First-principles data

Task: estimate the LDA on r2SCAN+rVV10 geometries result for H dopant on the O site at the 180° (010) domain wall in orthorhombic Pca2_1 Hf₀.₅Zr₀.₅O₂ (tetragonal pattern maintained, in-register polar layers, cation planes alternating along the c axis, defect charge +1, position (0.25, 0.75, 0.25) in nonpolar parent coordinates, O site with CN = 3, DW area per defect 53 Å²) (remark: not checked against measurements; uncorrected for its images' field, which can attract the wall).
Answer: binding energy to the wall (positive if they attract) 0.064 eV and size of its energy difference between the two domains 0.014 eV

Q: What does PBEsol on r2SCAN+rVV10 geometries give for Y_Hf–V_O pair at the 180° (110) DW in polar o-phase Hf₀.₅Zr₀.₅O₂ (Pca2_1) (opposite tetragonal pattern in the two domains, no polar-layer offset, cation species alternating plane by plane along [001], defect complex of charge +1 at fractional coordinates (0, 0, 0) and (0.25, -0.25, -0.25) of the nonpolar parent phase, 3-fold oxygen site, one complex per 74 Å² of wall) (remark: not checked against measurements; the defect changes its form as the wall passes; a layer can be half reversed, so the wall's places are only nominal; the wall slides freely from some places; the wall is held partway through a step, so it depends on the defects' spacing; uncorrected for its images' field, which can attract the wall)?
A: The binding energy to the wall (positive if they attract) is 0.651 eV.

Task: estimate the LDA on r2SCAN+rVV10 geometries result for a (Mg_Zn)₂ complex at the 180° domain wall lying in the (213̄0) plane of wurtzite ZnO (IDB* with kinks 2.5 u.c. apart, migration step = shift of the existing kinks, q = 0, r1 = (0.333, 0.667, 0), r2 = (-0.333, 0.333, -0.5) (fractional, nonpolar parent cell), A_wall = 89 Å² per defect) (remark: not checked against measurements).
Answer: binding energy to the wall (positive if they attract) 0.027 eV and size of its energy difference between the two domains 0.000 eV

Q: What does PBEsol on r2SCAN+rVV10 geometries give for W dopant on the Hf site at the 180° (010) domain wall in orthorhombic Pca2_1 Hf₀.₅Zr₀.₅O₂ (same tetragonal pattern in both domains, no polar-layer offset, cation species alternating by plane along [001], defect charge +2, site (0, 0, 0) of the nonpolar parent cell, wall area per defect 53 Å²) (remark: not checked against measurements; the wall slides freely from some places; uncorrected for its images' field, which can attract the wall)?
A: The binding energy to the wall (positive if they attract) is 0.561 eV.

Q: What does HSE06 on r2SCAN+rVV10 geometries give for a head-to-tail 90° (101) domain wall in tetragonal PbTiO₃ containing a substitutional Mg_Ti defect (DW area 89 Å² per defect, defect charge state -2, frac. coords. (0.5, 0.5, 0.5) in the nonpolar parent cell) (remark: not checked against measurements; the periodic cell distorts the wall's potential step; uncorrected for its images' field, which can attract the wall)?
A: The binding energy to the wall (positive if they attract) is 0.137 eV and the size of its energy difference between the two domains is 0.010 eV.

Q: What does HSE06 on r2SCAN+rVV10 geometries give for Gd dopant on the Hf site at the 180° (100) domain wall in orthorhombic Pca2_1 Hf₀.₅Zr₀.₅O₂ (with the tetragonal pattern reversed and the polar layers in register, cations ordered in planes that alternate along c, charge -1, defect at (0, 0, 0) of the non-polar parent's cell, one defect per 51 Å² of wall) (remark: not checked against measurements; uncorrected for its images' field, which can attract the wall)?
A: The binding energy to the wall (positive if they attract) is 0.179 eV and the size of its energy difference between the two domains is 0.007 eV.

Task: estimate the r2SCAN+rVV10 result for N in place of O at the 180° domain wall on (010) in polar orthorhombic (Pca21) Hf0.5Zr0.5O2 (with the tetragonal pattern kept and the polar layers in register, cations ordered in planes that alternate along c, charge -1, defect at (0.25, 0.25, 0.25) of the non-polar parent's cell, 4-fold O site, one defect per 53 Å² of wall) (remark: not checked against measurements; uncorrected for its images' field, which can attract the wall).
Answer: binding energy to the wall (positive if they attract) 0.004 eV and size of its energy difference between the two domains 0.004 eV

Q: What does LDA on r2SCAN+rVV10 geometries give for Gd-for-Al substitution at the (112̄0) 180° domain wall of wurtzite-structure AlN (wall: armchair IDB, defect charge: 0, wall area per defect: 107 Å²) (remark: not checked against measurements)?
A: The binding energy to the wall (positive if they attract) is 0.030 eV and the size of its energy difference between the two domains is 0.000 eV.

Q: What does PBEsol on r2SCAN+rVV10 geometries give for Gd dopant on the Hf site at the 180° (010) domain wall in orthorhombic Pca2_1 HfO₂ (locally Pbca boundary, tetragonal motif reversed, polar layers not offset, defect with charge -1 at (0, 0, 0) in the paraelectric parent cell, 53 Å² of boundary per defect) (remark: not checked against measurements; uncorrected for its images' field, which can attract the wall)?
A: The binding energy to the wall (positive if they attract) is 0.048 eV and the size of its energy difference between the two domains is 0.000 eV.

Q: What does PBEsol on r2SCAN+rVV10 geometries give for a vacancy of N at the 180° domain wall on (11-20) in wurtzite AlN (the armchair inversion boundary, charge +1, one defect per 107 Å² of wall) (remark: not checked against measurements; uncorrected for its images' field, which can attract the wall)?
A: The binding energy to the wall (positive if they attract) is 0.203 eV and the size of its energy difference between the two domains is 0.000 eV.

Q: What does r2SCAN+rVV10 give for Ta dopant on the Hf site at the 180° (100) domain wall in orthorhombic Pca2_1 HfO₂ (defect of charge +1 at (0, 0, 0) in paraelectric parent coordinates, one per 51 Å² of wall, tetragonal pattern unreversed, polar layers unshifted) (remark: not checked against measurements; the fixed cell favours places midway through a step; uncorrected for its images' field, which can attract the wall)?
A: The binding energy to the wall (positive if they attract) is 0.061 eV.

Task: estimate the PBEsol on r2SCAN+rVV10 geometries result for Sc-for-Al substitution at the (101̄0) 180° domain wall of wurtzite-structure AlN (IDB* (zigzag), biaxial (0001) strain of +2%, defect charge state 0, areal density on the wall 1/(93 Å²)) (remark: not checked against measurements).
Answer: binding energy to the wall (positive if they attract) 0.134 eV and size of its energy difference between the two domains 0.000 eV

Task: estimate the LDA on r2SCAN+rVV10 geometries result for Ge-for-Al substitution at the (112̄0) 180° domain wall of wurtzite-structure AlN (wall: armchair IDB, defect charge: +1, wall area per defect: 107 Å²) (remark: not checked against measurements; uncorrected for its images' field, which can attract the wall).
Answer: binding energy to the wall (positive if they attract) -0.009 eV and size of its energy difference between the two domains 0.000 eV

Q: What does HSE06 on r2SCAN+rVV10 geometries give for Nb_Li at the 180° (112̄0) DW in R3c-LiTaO₃ (Y wall, q = +4, defect at rhombohedral fractional coordinates (0.25, 0.25, 0.25) of the non-polar parent, wall area per defect 81 Å²) (remark: not checked against measurements; the periodic cell distorts the wall's potential step; uncorrected for its images' field, which can attract the wall)?
A: The binding energy to the wall (positive if they attract) is 0.047 eV and the size of its energy difference between the two domains is 0.000 eV.

Task: estimate the PBEsol on r2SCAN+rVV10 geometries result for N dopant on the O site at the 180° (010) domain wall in orthorhombic Pca2_1 HfO₂ (with the tetragonal pattern kept and the polar layers in register, at -1% biaxial strain across the polar axis, charge -1, defect at (0.25, 0.75, 0.25) of the non-polar parent's cell, 3-fold O site, one defect per 53 Å² of wall) (remark: not checked against measurements; the wall slides freely from some places; the wall is held partway through a step, so it depends on the defects' spacing; uncorrected for its images' field, which can attract the wall).
Answer: binding energy to the wall (positive if they attract) 0.293 eV

Q: What does r2SCAN+rVV10 give for Ta-for-Al substitution at the (213̄0) 180° domain wall of wurtzite-structure AlN (an IDB* broken by a kink at every 2.5 cells, which steps forward by shifting these kinks along, carrying one defect of charge +2 on every 82 Å² of wall) (remark: not checked against measurements; uncorrected for its images' field, which can attract the wall)?
A: The binding energy to the wall (positive if they attract) is 0.098 eV and the size of its energy difference between the two domains is 0.000 eV.

Q: What does r2SCAN on r2SCAN+rVV10 geometries give for a proton bound to O at the head-to-tail 90° domain wall on (101) in tetragonal PbTiO3 (DW area 89 Å² per defect, defect charge state +1, frac. coords. (0.5, 0, 0.5) in the nonpolar parent cell) (remark: not checked against measurements; the periodic cell distorts the wall's potential step; uncorrected for its images' field, which can attract the wall)?
A: The binding energy to the wall (positive if they attract) is 0.113 eV and the size of its energy difference between the two domains is 0.000 eV.

Task: estimate the r2SCAN+rVV10 result for Hf-for-Al substitution at the (213̄0) 180° domain wall of wurtzite-structure AlN (IDB* with kinks every 2½ cells, wall stepping by motion of these kinks, -2% biaxial strain perpendicular to the polar axis, charge state +1, one defect per 81 Å² of wall area) (remark: not checked against measurements; uncorrected for its images' field, which can attract the wall).
Answer: binding energy to the wall (positive if they attract) 0.014 eV and size of its energy difference between the two domains 0.000 eV

Q: What does PBEsol on r2SCAN+rVV10 geometries give for Mg-for-Al substitution at the (213̄0) 180° domain wall of wurtzite-structure AlN (an IDB* broken by a kink at every 2.5 cells, which steps forward by shifting these kinks along, carrying one defect of charge -1 on every 123 Å² of wall) (remark: not checked against measurements; uncorrected for its images' field, which can attract the wall)?
A: The binding energy to the wall (positive if they attract) is 0.075 eV and the size of its energy difference between the two domains is 0.000 eV.

Q: What does r2SCAN+rVV10 give for Zn-for-Ga substitution at the (101̄0) 180° domain wall of wurtzite-structure GaN (zigzag IDB*, defect charge -1 e, 1 defect/99 Å² of domain wall) (remark: not checked against measurements; uncorrected for its images' field, which can attract the wall)?
A: The binding energy to the wall (positive if they attract) is 0.063 eV and the size of its energy difference between the two domains is 0.000 eV.

Q: What does r2SCAN+rVV10 give for Ge dopant on the Zr site at the 180° (010) domain wall in orthorhombic Pca2_1 ZrO₂ (locally Pbca boundary, tetragonal motif reversed, polar layers not offset, defect with charge 0 at (0, 0, 0) in the paraelectric parent cell, 54 Å² of boundary per defect) (remark: not checked against measurements)?
A: The binding energy to the wall (positive if they attract) is -0.002 eV and the size of its energy difference between the two domains is 0.001 eV.

Q: What does LDA on r2SCAN+rVV10 geometries give for La dopant on the Hf site at the 180° (010) domain wall in orthorhombic Pca2_1 HfO₂ (locally Pbca boundary, tetragonal motif reversed, polar layers not offset, defect with charge -1 at (0, 0, 0) in the paraelectric parent cell, 106 Å² of boundary per defect) (remark: not checked against measurements; uncorrected for its images' field, which can attract the wall)?
A: The binding energy to the wall (positive if they attract) is 0.077 eV and the size of its energy difference between the two domains is 0.000 eV.

Q: What does HSE06 on r2SCAN+rVV10 geometries give for P in place of N at the 180° domain wall on (10-10) in wurtzite GaN (the zigzag inversion boundary IDB*, charge 0, one defect per 99 Å² of wall) (remark: not checked against measurements)?
A: The binding energy to the wall (positive if they attract) is 0.018 eV and the size of its energy difference between the two domains is 0.000 eV.

Q: What does HSE06 on r2SCAN+rVV10 geometries give for Al dopant on the Hf site at the 180° (110) domain wall in orthorhombic Pca2_1 Hf₀.₅Zr₀.₅O₂ (with the tetragonal pattern reversed and the polar layers in register, cations ordered in planes that alternate along c, charge -1, defect at (0, 0, 0) of the non-polar parent's cell, one defect per 74 Å² of wall) (remark: not checked against measurements; uncorrected for its images' field, which can attract the wall)?
A: The binding energy to the wall (positive if they attract) is 0.098 eV and the size of its energy difference between the two domains is 0.000 eV.

Task: estimate the r2SCAN on r2SCAN+rVV10 geometries result for V_O point defect at the 180° DW on (110) in o-HfO₂ (Pca2_1) (with the tetragonal pattern reversed and the polar layers in register, charge 0, defect at (0.25, 0.75, 0.25) of the non-polar parent's cell, 3-fold O site, one defect per 73 Å² of wall) (remark: not checked against measurements).
Answer: binding energy to the wall (positive if they attract) 0.318 eV and size of its energy difference between the two domains 0.003 eV

Q: What does r2SCAN+rVV10 give for Zn_Li at the 180° (112̄0) DW in R3c-LiNbO₃ (Y wall, q = +1, defect at rhombohedral fractional coordinates (0.25, 0.25, 0.25) of the non-polar parent, wall area per defect 82 Å²) (remark: not checked against measurements; uncorrected for its images' field, which can attract the wall)?
A: The binding energy to the wall (positive if they attract) is 0.007 eV and the size of its energy difference between the two domains is 0.001 eV.

Q: What does HSE06 on r2SCAN+rVV10 geometries give for (B_Al, O_N) defect pair at the 180° domain wall parallel to (101̄0) in hexagonal wurtzite AlN (IDB* (zigzag) domain wall, defect charge +1, positions (0.333, 0.667, 0) and (-0.333, 0.333, 0) in units of the non-polar parent lattice vectors, 93 Å² of wall per defect) (remark: not checked against measurements; uncorrected for its images' field, which can attract the wall)?
A: The binding energy to the wall (positive if they attract) is 0.366 eV and the size of its energy difference between the two domains is 0.000 eV.

Task: estimate the LDA on r2SCAN+rVV10 geometries result for Be in place of Al at the 180° domain wall on (10-10) in wurtzite AlN (the zigzag inversion boundary IDB*, charge -1, one defect per 93 Å² of wall) (remark: not checked against measurements; uncorrected for its images' field, which can attract the wall).
Answer: binding energy to the wall (positive if they attract) 0.147 eV and size of its energy difference between the two domains 0.000 eV

Q: What does PBEsol on r2SCAN+rVV10 geometries give for Mg_Al complexed with Hf_Al at the (101̄0) wall between 180° domains in wurtzite-structured AlN (IDB* (zigzag) domain wall, defect charge 0, positions (0.333, 0.667, 0) and (-0.667, -0.333, 0) in units of the non-polar parent lattice vectors, 93 Å² of wall per defect) (remark: not checked against measurements)?
A: The binding energy to the wall (positive if they attract) is 0.081 eV and the size of its energy difference between the two domains is 0.000 eV.

Task: estimate the LDA on r2SCAN+rVV10 geometries result for Mg in place of Al paired with O in place of N at the 180° domain wall on (21-30) in wurtzite AlN (an IDB* with a kink every 2½ cells, whose step moves those kinks, charge 0, defect at (0.333, 0.667, 0) and (0.333, 0.667, -0.5) of the non-polar parent's cell, one defect per 82 Å² of wall) (remark: not checked against measurements).
Answer: binding energy to the wall (positive if they attract) 0.091 eV and size of its energy difference between the two domains 0.490 eV

Task: estimate the r2SCAN+rVV10 result for Y-for-Al substitution at the (101̄0) 180° domain wall of wurtzite-structure AlN (zigzag IDB*, defect charge 0 e, 1 defect/93 Å² of domain wall) (remark: not checked against measurements).
Answer: binding energy to the wall (positive if they attract) 0.060 eV and size of its energy difference between the two domains 0.000 eV

Q: What does HSE06 on r2SCAN+rVV10 geometries give for Al in place of Zr paired with a vacancy of O at the 180° domain wall on (100) in polar orthorhombic (Pca21) ZrO2 (with the tetragonal pattern reversed and the polar layers in register, charge +1, defect at (0, 0, 0) and (-0.25, -0.25, 0.25) of the non-polar parent's cell, 3-fold O site, one defect per 51 Å² of wall) (remark: not checked against measurements; the wall slides freely from some places; uncorrected for its images' field, which can attract the wall)?
A: The binding energy to the wall (positive if they attract) is 0.625 eV.